DFT results

Formula & System & Theory & Remark & Binding energy (positive if bound) relative to a free H atom (charge +1 before and after) [eV] \\
\hline
O on N's site with added H near the interface of Al2O3 on GaN(0001) & N-face GaN(000$\bar{1}$)/Al$_{2}$O$_{3}$, interface no. 2, 6.2 Å on the GaN side & HSE06 & one site in one model; not checked against measurements & -0.65 \\